Calculated properties

MnPd2Al4 in No. 166, AFM stacking of FM (10-11) layers | DFT-PBEsol | electronic density of states near the Fermi level (within about 0.4 eV) 0.543 states/eV per atom | maximum spin magnetic moment on a single atom 2.073 μ_B | energy relative to the FM-initialized state 36.65 meV per Mn atom
NbMoSi2C4 in No. 156, P3m1 configuration, 20% heteroatomic pairs | DFT-r2SCAN | electronic density of states near the Fermi level (within about 0.4 eV) 0.399 states/eV per atom | E_rel (reference: P3m1 ordering, 40% unlike pairs) -97.26 meV per atom
Ag2FeCuAs2O8 in P-4 | DFT (LDA) | electronic density of states near the Fermi level (within about 0.4 eV) 0.352 states/eV per atom | near-EF spin polarization -36.95 % | maximum spin magnetic moment on a single atom 3.688 μ_B
Cu2CdSnS3Se in No. 9 | DFT-PBEsol | electronic density of states near the Fermi level (within about 0.4 eV) 0.325 states/eV per atom
NbZrW2C4 in P2/m | DFT-PBEsol | electronic density of states near the Fermi level (within about 0.4 eV) 0.349 states/eV per atom
Zr2Pt2Se7Te in No. 156, +1.2% [1-100]/[11-20] shear strain | r²SCAN+D3(BJ) | electronic density of states near the Fermi level (within about 0.4 eV) 0.181 states/eV per atom | E_strain 0.530 meV per atom | shear stress 0.591 GPa
vanadium diselenide in No. 164, AFM stacking of FM (0001) layers | MS-PBEl | electronic density of states near the Fermi level (within about 0.4 eV) 0.579 states/eV per atom | maximum spin magnetic moment on a single atom 1.168 μ_B
Cr4InGa in No. 129 | r²SCAN+rVV10 (remark: doubtful: the cells may be in different spin or electronic states, so their differences needn't come from the stated change) | electronic density of states near the Fermi level (within about 0.4 eV) 0.501 states/eV per atom
TlInSn2Bi2 in No. 6 | TM (remark: doubtful) | electronic density of states near the Fermi level (within about 0.4 eV) 0.487 states/eV per atom
Ta7Ni6 in No. 166 | vdW-DF3-opt1 | electronic density of states near the Fermi level (within about 0.4 eV) 0.938 states/eV per atom
Ti3N2O in C2/m | DFT-r2SCAN | electronic density of states near the Fermi level (within about 0.4 eV) 0.431 states/eV per atom | VRH shear modulus G 155.1 GPa | VRH-averaged elastic modulus E 389.4 GPa | Poisson's ratio (Hill) 0.255 | vL (polycrystal) 9.345 km/s | shear sound speed (polycrystalline) 5.360 km/s
TaMoCN in No. 186, P3m1 configuration, 25% heteroatomic pairs | r²SCAN-L (remark: doubtful: a label or description may not fit the structure that was computed) | electronic density of states near the Fermi level (within about 0.4 eV) 0.470 states/eV per atom
MnCo2Pt8 in C2/m | MS-PBEl | electronic density of states near the Fermi level (within about 0.4 eV) 0.818 states/eV per atom | near-EF spin polarization -1.80 % | maximum spin magnetic moment on a single atom 3.903 μ_B
C4H6Te4 in No. 14 | PBEsol+D3(BJ) | electronic density of states near the Fermi level (within about 0.4 eV) 0.124 states/eV per atom
Zr4S2Se5Te in P3m1, -0.5% biaxial strain in the (0001) plane | SOGGA | electronic density of states near the Fermi level (within about 0.4 eV) 0.208 states/eV per atom
Ge6Si5C3 in No. 8, at p = 6 GPa | DFT-PBEsol | electronic density of states near the Fermi level (within about 0.4 eV) 0.104 states/eV per atom